{"compound": "SrMg2V2O8", "space_group": "R3m", "method": "DFT (PBEsol)", "remark": "doubtful: the cell and its end members may not have kept one structure", "ΔE_mix vs. R-3m Sr3V2O8 and R-3m Mg3V2O8 [meV/atom]": 113.7}